r2SCAN meta-GGA gives the Y-Pt-Cu-Ga compound Y2PtCuGa4 [Amm2] a C_abs/V of a small sphere in water (400–700 nm) of 14 μm²/μm³ and a C_abs/V of a small sphere in water (700–1350 nm) of 4.3 μm²/μm³.

r2SCAN meta-GGA gives the Sc-Pt-Sn compound ScPt2Sn [Cmcm] a C_abs/V of a small sphere in water (400–700 nm) of 15 μm²/μm³ and a C_abs/V of a small sphere in water (700–1350 nm) of 5.8 μm²/μm³.

r2SCAN meta-GGA predicts that ScPdAl [P-62m] has a C_abs/V of a small sphere in water (400–700 nm) of 18 μm²/μm³ and a C_abs/V of a small sphere in water (700–1350 nm) of 4.9 μm²/μm³.

r2SCAN meta-GGA gives Hf3AgN [Cmcm] a C_abs/V of a small sphere in water (400–700 nm) of 18 μm²/μm³ and a C_abs/V of a small sphere in water (700–1350 nm) of 5.8 μm²/μm³.